Computed values

## wurtzite gallium mononitride, Sc–Fe complex (Sc_Ga–Fe_Ga), charge +1, spin 2, about C1 symmetry, nucleus: Ga with 4 N at 1.93 to 1.99 Å, 3.19 Å from the atom with the most spin
PBEsol on HSE06 geometries results
⁶⁹Ga quadrupole coupling constant: 14.4 MHz
integrated spin magnetization in the atom's Voronoi volume: 0.015 electrons